Relaxed structures from a DFT study of CH3CHOH adsorbed on Mo(110) precovered with 4.5 N(CH3)2 per nm²

They can include metastable forms and reference structures, such as a clean host or a free molecule. Learned potentials proposed many of the starting structures, and made any amorphous part.

A slab (C12H35Mo64N5O), relaxed in rev-vdW-DF2 with the first 32 atoms held:
117
Lattice="10.9074 0 0 -3.6358 10.2836 0 0 0 25" pbc="T T F"
Mo 0 0 6
Mo 2.727 0 6
Mo 5.454 0 6
Mo 8.181 0 6
Mo -0.909 2.571 6
Mo 1.818 2.571 6
Mo 4.545 2.571 6
Mo 7.272 2.571 6
Mo -1.818 5.142 6
Mo 0.909 5.142 6
Mo 3.636 5.142 6
Mo 6.363 5.142 6
Mo -2.727 7.713 6
Mo 0 7.713 6
Mo 2.727 7.713 6
Mo 5.454 7.713 6
Mo 0.909 1.285 8.226
Mo 3.636 1.285 8.226
Mo 6.363 1.285 8.226
Mo 9.089 1.285 8.226
Mo 0 3.856 8.226
Mo 2.727 3.856 8.226
Mo 5.454 3.856 8.226
Mo 8.181 3.856 8.226
Mo -0.909 6.427 8.226
Mo 1.818 6.427 8.226
Mo 4.545 6.427 8.226
Mo 7.272 6.427 8.226
Mo -1.818 8.998 8.226
Mo 0.909 8.998 8.226
Mo 3.636 8.998 8.226
Mo 6.363 8.998 8.226
Mo 9.984 2.579 10.429
Mo -1.815 5.139 10.446
Mo 8.166 7.725 10.438
Mo -3.618 10.264 10.438
Mo 1.8 2.585 10.452
Mo 4.512 2.605 10.489
Mo 7.247 2.581 10.458
Mo 0.934 5.117 10.471
Mo 3.665 5.116 10.48
Mo 6.378 5.131 10.466
Mo -0.021 7.73 10.453
Mo 5.436 7.73 10.479
Mo 2.689 7.751 10.488
Mo 1.853 10.247 10.485
Mo -0.874 10.258 10.471
Mo 4.558 10.263 10.465
Mo 0.929 1.277 12.509
Mo 3.644 1.273 12.538
Mo 6.338 1.291 12.541
Mo 9.07 1.297 12.514
Mo -0.888 6.427 12.51
Mo 1.831 6.449 12.534
Mo 4.512 6.454 12.539
Mo 8.197 3.801 12.627
Mo 7.236 6.438 12.612
Mo -0.027 3.897 12.657
Mo -1.834 9.039 12.675
Mo 6.409 8.951 12.666
Mo 5.433 3.849 12.784
Mo 2.681 3.848 12.894
Mo 0.889 9.012 12.936
Mo 3.69 9.007 12.931
N 1.073 3.661 14.502
N -0.752 8.762 14.526
N 5.353 9.263 14.529
H 8.915 1.157 14.628
H 1.005 1.497 14.629
N 4.106 3.956 14.569
C 7.33 4.313 14.606
H -0.869 6.58 14.612
N 2.309 9.17 14.611
H 6.231 4.139 14.728
H 6.206 1.013 14.809
O 7.503 5.782 14.758
H 3.995 6.061 14.802
H 4.133 1.887 14.956
H 2.84 0.5 15.141
H 1.102 5.691 15.067
H 2.184 7.119 15.08
C 9.233 0.251 15.206
C 0.866 2.419 15.24
H 5.445 7.264 15.163
C -0.978 7.501 15.232
C 6.002 0.107 15.418
C 4.143 5.15 15.409
H 6.864 6.14 15.41
H 10.3 0.346 15.462
C 4.218 2.835 15.503
C 0.871 4.715 15.502
C 5.693 8.258 15.543
C -0.996 9.789 15.548
H -1.998 7.467 15.649
C 2.298 8.081 15.591
H -0.151 2.388 15.666
C 7.95 3.644 15.829
H 9.047 3.699 15.809
H 6.775 8.302 15.79
H 7.661 2.584 15.864
H -0.176 4.741 15.857
H -2.05 9.76 15.892
H 5.061 0.28 15.962
H 5.196 2.837 16.027
H 5.104 5.219 15.965
H 1.583 2.307 16.077
H -0.264 7.357 16.065
H 6.804 0.032 16.173
H 8.66 0.334 16.152
H 3.348 5.144 16.176
H 3.232 8.053 16.177
H 3.434 2.884 16.281
H 1.469 8.21 16.31
H 1.508 4.545 16.393
H -0.361 9.621 16.442
H 5.142 8.431 16.49
H 7.601 4.122 16.768

A slab (C12H35Mo64N5O), relaxed in rev-vdW-DF2 with the first 32 atoms held:
117
Lattice="10.9074 0 0 -3.6358 10.2836 0 0 0 25" pbc="T T F"
Mo 0 0 6
Mo 2.727 0 6
Mo 5.454 0 6
Mo 8.181 0 6
Mo -0.909 2.571 6
Mo 1.818 2.571 6
Mo 4.545 2.571 6
Mo 7.272 2.571 6
Mo -1.818 5.142 6
Mo 0.909 5.142 6
Mo 3.636 5.142 6
Mo 6.363 5.142 6
Mo -2.727 7.713 6
Mo 0 7.713 6
Mo 2.727 7.713 6
Mo 5.454 7.713 6
Mo 0.909 1.285 8.226
Mo 3.636 1.285 8.226
Mo 6.363 1.285 8.226
Mo 9.089 1.285 8.226
Mo 0 3.856 8.226
Mo 2.727 3.856 8.226
Mo 5.454 3.856 8.226
Mo 8.181 3.856 8.226
Mo -0.909 6.427 8.226
Mo 1.818 6.427 8.226
Mo 4.545 6.427 8.226
Mo 7.272 6.427 8.226
Mo -1.818 8.998 8.226
Mo 0.909 8.998 8.226
Mo 3.636 8.998 8.226
Mo 6.363 8.998 8.226
Mo 10.896 0.007 10.441
Mo -0.892 2.573 10.432
Mo 7.295 2.559 10.446
Mo 9.078 5.16 10.442
Mo -2.708 7.703 10.445
Mo 5.47 7.694 10.443
Mo 2.716 0.015 10.476
Mo 5.426 0.023 10.473
Mo 8.152 0.025 10.464
Mo 4.583 2.53 10.494
Mo 1.847 2.561 10.456
Mo 0.888 5.162 10.475
Mo 3.604 5.179 10.484
Mo 6.332 5.166 10.468
Mo 0.018 7.692 10.489
Mo 2.761 7.673 10.494
Mo 0.026 3.808 12.54
Mo 2.745 3.872 12.519
Mo 5.46 3.873 12.533
Mo 8.167 3.862 12.51
Mo 0.94 8.997 12.548
Mo 3.624 8.968 12.535
Mo 6.324 8.973 12.504
Mo 0.782 1.22 12.622
Mo -1.783 9.047 12.607
Mo 9.096 1.223 12.665
Mo 7.293 6.391 12.663
Mo -0.951 6.471 12.67
Mo 3.716 1.304 12.819
Mo 6.414 1.3 12.883
Mo 1.756 6.416 12.942
Mo 4.558 6.416 12.934
N 8 1.494 14.501
H 1.951 2.334 14.524
N 6.204 6.655 14.514
C 1.424 0.431 14.61
N 5.048 1.126 14.568
H 8.206 3.657 14.617
N 0.067 6.242 14.556
N 3.159 6.202 14.611
H 6.118 8.822 14.595
O 2.469 1.496 14.719
H 0.258 4.088 14.71
H 3.175 4.062 14.716
H -1.612 9.763 14.706
H 1.363 9.287 14.755
H 5.208 3.179 15.013
H 6.328 4.641 15.135
H 3.134 8.242 15.142
H -0.334 8.254 15.071
H 4.178 9.754 15.072
C 8.287 2.728 15.228
C 6.429 7.928 15.191
C -0.109 4.982 15.276
C 3.187 4.955 15.376
C 1.21 10.202 15.363
C 8.04 0.443 15.523
C 5.031 2.228 15.533
H -1.168 4.835 15.54
C 6.504 5.643 15.534
C -0.348 7.263 15.53
H 7.492 8.038 15.47
H 9.312 2.705 15.638
C 3.134 7.26 15.626
H 0.197 10.19 15.805
C 0.639 0.56 15.908
H 0.089 1.512 15.941
H 7.564 5.705 15.853
H -1.38 7.064 15.881
H 9.03 0.385 16.001
H 4.105 4.872 15.98
H 7.195 10.03 16.039
H 4.063 2.289 16.061
H 7.59 2.891 16.073
H 2.331 4.887 16.067
H 5.82 8.02 16.116
H 0.465 4.968 16.226
H 1.926 10.126 16.202
H 7.314 0.65 16.329
H 5.813 2.087 16.299
H 2.233 7.184 16.26
H 4.011 7.184 16.295
H 5.885 5.795 16.442
H 0.303 7.265 16.429
H 1.334 0.54 16.77

A slab (C12H35Mo64N5O), relaxed in rev-vdW-DF2 with the first 32 atoms held:
117
Lattice="10.9074 0 0 -3.6358 10.2836 0 0 0 25" pbc="T T F"
Mo 0 0 6
Mo 2.727 0 6
Mo 5.454 0 6
Mo 8.181 0 6
Mo -0.909 2.571 6
Mo 1.818 2.571 6
Mo 4.545 2.571 6
Mo 7.272 2.571 6
Mo -1.818 5.142 6
Mo 0.909 5.142 6
Mo 3.636 5.142 6
Mo 6.363 5.142 6
Mo -2.727 7.713 6
Mo 0 7.713 6
Mo 2.727 7.713 6
Mo 5.454 7.713 6
Mo 0.909 1.285 8.226
Mo 3.636 1.285 8.226
Mo 6.363 1.285 8.226
Mo 9.089 1.285 8.226
Mo 0 3.856 8.226
Mo 2.727 3.856 8.226
Mo 5.454 3.856 8.226
Mo 8.181 3.856 8.226
Mo -0.909 6.427 8.226
Mo 1.818 6.427 8.226
Mo 4.545 6.427 8.226
Mo 7.272 6.427 8.226
Mo -1.818 8.998 8.226
Mo 0.909 8.998 8.226
Mo 3.636 8.998 8.226
Mo 6.363 8.998 8.226
Mo 10.897 0.006 10.44
Mo -0.892 2.572 10.432
Mo 7.296 2.558 10.445
Mo 9.078 5.16 10.443
Mo -2.708 7.703 10.445
Mo 5.47 7.694 10.442
Mo 2.717 0.015 10.477
Mo 5.426 0.022 10.473
Mo 8.152 0.025 10.464
Mo 4.583 2.529 10.494
Mo 1.847 2.561 10.456
Mo 0.889 5.162 10.476
Mo 3.604 5.179 10.484
Mo 6.332 5.165 10.468
Mo 0.018 7.691 10.489
Mo 2.761 7.672 10.494
Mo 0.024 3.806 12.54
Mo 2.745 3.87 12.519
Mo 5.463 3.868 12.531
Mo 8.167 3.86 12.51
Mo 0.94 8.995 12.549
Mo 3.626 8.963 12.536
Mo 6.325 8.971 12.504
Mo 0.782 1.219 12.622
Mo -1.785 9.046 12.607
Mo 9.095 1.221 12.664
Mo 7.292 6.39 12.663
Mo -0.953 6.468 12.67
Mo 3.716 1.301 12.82
Mo 6.412 1.298 12.883
Mo 1.755 6.411 12.942
Mo 4.555 6.418 12.933
N 7.998 1.479 14.501
H 1.952 2.334 14.523
N 6.201 6.65 14.513
C 1.423 0.432 14.611
N 5.049 1.109 14.569
H 8.206 3.639 14.626
N 0.062 6.241 14.557
N 3.157 6.177 14.61
H 6.122 8.816 14.596
O 2.47 1.496 14.72
H 3.23 4.033 14.681
H 0.262 4.09 14.715
H 1.353 9.266 14.745
H -1.614 9.764 14.707
H 5.236 3.155 15.032
H 6.326 4.633 15.124
H -0.363 8.25 15.061
H 4.161 9.736 15.056
C 8.285 2.709 15.236
C 6.421 7.92 15.196
H 3.104 8.207 15.175
C -0.109 4.981 15.28
C 3.195 4.917 15.354
C 1.205 10.181 15.356
C 8.034 0.419 15.514
C 5.038 2.204 15.542
H -1.168 4.83 15.543
C 6.499 5.633 15.529
C -0.359 7.263 15.527
H 7.481 8.026 15.487
H 9.309 2.685 15.646
C 3.121 7.218 15.642
H 7.559 5.695 15.85
H 0.193 10.171 15.8
C 0.637 0.561 15.908
H 0.084 1.511 15.937
H -1.387 7.053 15.886
H 9.024 0.349 15.988
H 2.326 4.815 16.023
H 4.101 4.846 15.979
H 7.197 10.028 16.04
H 4.067 2.275 16.063
H 7.587 2.869 16.081
H 5.802 8.012 16.113
H 0.463 4.974 16.232
H 1.923 10.094 16.193
H 7.311 0.625 16.325
H 5.811 2.046 16.314
H 2.225 7.115 16.279
H 4.002 7.144 16.305
H 5.878 5.781 16.437
H 0.297 7.282 16.421
H 1.331 0.546 16.77

A slab (C12H35Mo64N5O), relaxed in rev-vdW-DF2 with the first 32 atoms held:
117
Lattice="10.9074 0 0 -3.6358 10.2836 0 0 0 25" pbc="T T F"
Mo 0 0 6
Mo 2.727 0 6
Mo 5.454 0 6
Mo 8.181 0 6
Mo -0.909 2.571 6
Mo 1.818 2.571 6
Mo 4.545 2.571 6
Mo 7.272 2.571 6
Mo -1.818 5.142 6
Mo 0.909 5.142 6
Mo 3.636 5.142 6
Mo 6.363 5.142 6
Mo -2.727 7.713 6
Mo 0 7.713 6
Mo 2.727 7.713 6
Mo 5.454 7.713 6
Mo 0.909 1.285 8.226
Mo 3.636 1.285 8.226
Mo 6.363 1.285 8.226
Mo 9.089 1.285 8.226
Mo 0 3.856 8.226
Mo 2.727 3.856 8.226
Mo 5.454 3.856 8.226
Mo 8.181 3.856 8.226
Mo -0.909 6.427 8.226
Mo 1.818 6.427 8.226
Mo 4.545 6.427 8.226
Mo 7.272 6.427 8.226
Mo -1.818 8.998 8.226
Mo 0.909 8.998 8.226
Mo 3.636 8.998 8.226
Mo 6.363 8.998 8.226
Mo -0.009 0.023 10.448
Mo 7.291 2.557 10.445
Mo 9.07 5.156 10.437
Mo -2.708 7.704 10.445
Mo 5.476 7.697 10.442
Mo 2.705 0.023 10.468
Mo 5.426 0.013 10.462
Mo 8.152 0.02 10.477
Mo 4.571 2.536 10.49
Mo -0.879 2.553 10.456
Mo 1.829 2.559 10.457
Mo 0.891 5.161 10.487
Mo 3.602 5.174 10.483
Mo 6.328 5.167 10.472
Mo 0.024 7.687 10.47
Mo 2.763 7.671 10.491
Mo 0.028 3.831 12.511
Mo 5.452 3.875 12.529
Mo 8.157 3.869 12.515
Mo -1.813 9.006 12.534
Mo 0.943 8.98 12.527
Mo 3.632 8.96 12.537
Mo 6.34 8.973 12.518
Mo 9.055 1.235 12.63
Mo 2.742 3.857 12.551
Mo 3.656 1.343 12.716
Mo 7.287 6.39 12.68
Mo -0.956 6.452 12.657
Mo 0.964 1.262 12.814
Mo 6.392 1.279 12.852
Mo 1.746 6.429 12.936
Mo 4.555 6.427 12.937
H 10.372 0.291 14.416
N 4.898 1.141 14.499
N 7.941 1.488 14.498
N 0.047 6.263 14.544
N 6.206 6.672 14.538
H 8.149 3.652 14.618
N 3.141 6.204 14.603
H 5.999 8.811 14.6
H 3.059 4.046 14.714
H 0.328 4.134 14.741
H 1.34 9.297 14.684
O -0.086 1.079 14.872
H 5.291 3.169 14.902
H -0.541 8.259 14.942
C 1.32 0.753 15.004
H 4.118 9.749 15.074
C 8.239 2.721 15.228
H 6.342 4.662 15.169
C 6.381 7.956 15.214
H 3.091 8.237 15.162
H -2.213 9.963 15.247
C -0.079 5.013 15.295
C 1.094 10.201 15.284
C 4.991 2.258 15.442
C 3.177 4.949 15.354
C 7.974 0.439 15.526
C -0.425 7.304 15.47
H 7.437 8.134 15.491
H 9.265 2.685 15.629
H -1.135 4.821 15.551
C 6.503 5.667 15.566
C 3.097 7.249 15.631
H 0.07 10.095 15.671
H 1.788 2.664 15.943
H 4.134 4.824 15.885
H 7.559 5.739 15.899
H -1.415 7.026 15.884
H 8.959 0.387 16.027
H 4.044 2.476 15.95
H 7.545 2.886 16.076
H 2.375 4.918 16.11
H 5.772 8.026 16.138
H 1.782 10.162 16.15
C 1.759 1.594 16.186
H 5.744 2.049 16.224
H 7.233 0.644 16.32
H 0.483 5.05 16.25
H 2.19 7.152 16.255
H 3.968 7.173 16.308
H 0.261 7.444 16.33
H 5.871 5.817 16.465
H 2.738 1.29 16.565
H 1.035 1.455 17.011

A slab (C10H30Mo64N5), relaxed in rev-vdW-DF2 with the first 32 atoms held:
109
Lattice="10.9074 0 0 -3.6358 10.2836 0 0 0 25" pbc="T T F"
Mo 0 0 6
Mo 2.727 0 6
Mo 5.454 0 6
Mo 8.181 0 6
Mo -0.909 2.571 6
Mo 1.818 2.571 6
Mo 4.545 2.571 6
Mo 7.272 2.571 6
Mo -1.818 5.142 6
Mo 0.909 5.142 6
Mo 3.636 5.142 6
Mo 6.363 5.142 6
Mo -2.727 7.713 6
Mo 0 7.713 6
Mo 2.727 7.713 6
Mo 5.454 7.713 6
Mo 0.909 1.285 8.226
Mo 3.636 1.285 8.226
Mo 6.363 1.285 8.226
Mo 9.089 1.285 8.226
Mo 0 3.856 8.226
Mo 2.727 3.856 8.226
Mo 5.454 3.856 8.226
Mo 8.181 3.856 8.226
Mo -0.909 6.427 8.226
Mo 1.818 6.427 8.226
Mo 4.545 6.427 8.226
Mo 7.272 6.427 8.226
Mo -1.818 8.998 8.226
Mo 0.909 8.998 8.226
Mo 3.636 8.998 8.226
Mo 6.363 8.998 8.226
Mo 6.371 5.137 10.447
Mo 9.095 5.123 10.447
Mo -0.021 7.723 10.447
Mo 8.166 7.721 10.437
Mo -3.618 10.273 10.442
Mo 1.798 2.587 10.457
Mo 4.516 2.601 10.482
Mo 7.258 2.582 10.455
Mo 9.983 2.579 10.453
Mo 0.936 5.114 10.481
Mo 3.659 5.126 10.467
Mo 2.69 7.749 10.491
Mo 5.427 7.741 10.472
Mo 1.852 10.246 10.483
Mo -0.875 10.254 10.47
Mo 4.56 10.266 10.477
Mo 0.938 1.279 12.519
Mo 3.644 1.265 12.531
Mo 9.07 1.32 12.536
Mo -0.901 6.407 12.529
Mo 1.818 6.445 12.54
Mo 4.518 6.436 12.533
Mo 7.265 6.404 12.535
Mo 6.346 1.297 12.553
Mo 8.16 3.86 12.61
Mo 5.457 3.806 12.702
Mo -0.018 3.896 12.683
Mo -1.837 9.027 12.671
Mo 6.411 8.977 12.656
Mo 2.706 3.852 12.897
Mo 0.896 8.984 12.934
Mo 3.71 8.984 12.93
N 1.129 3.652 14.506
N 4.25 3.99 14.507
N -0.769 8.72 14.525
N 5.405 9.186 14.537
H 1.028 1.485 14.638
H -0.794 6.537 14.617
N 2.318 9.14 14.604
H 8.742 1.045 14.709
H 4.239 6.128 14.701
H 6.204 0.984 14.818
H 4.162 1.937 14.977
H 6.008 7.2 15
H 1.114 5.688 15.06
H 2.33 7.077 15.05
H 2.864 0.457 15.152
C -1.026 7.452 15.214
C 9.175 0.172 15.258
C 0.934 2.411 15.252
C 4.41 5.207 15.299
C 5.971 0.077 15.414
H 10.233 0.37 15.486
C 4.359 2.896 15.474
C 0.963 4.705 15.515
H -2.082 7.373 15.531
C 5.875 8.169 15.495
C -1.008 9.748 15.549
C 2.333 8.04 15.573
H -0.07 2.399 15.715
H 5.423 5.256 15.741
H 5.006 0.249 15.913
H 5.375 2.853 15.918
H -0.058 4.678 15.948
H 6.856 8.469 15.912
H -2.068 9.748 15.874
H 1.687 2.29 16.056
H 3.67 5.26 16.123
H -0.389 7.338 16.115
H 6.738 0.008 16.203
H 8.631 0.157 16.223
H 1.457 8.093 16.245
H 3.236 8.081 16.209
H 3.636 3.029 16.303
H 1.683 4.573 16.347
H 5.181 8.053 16.352
H -0.394 9.556 16.452
